Q: What does DFT (r2SCAN) give for KBaLaVO5 in P4/n, #85?
A: The mass per unit volume is 5.28 g/cm³, the E_compound − E_competing phases is 141 meV atom⁻¹ and the cohesive energy is 5.71 eV atom⁻¹.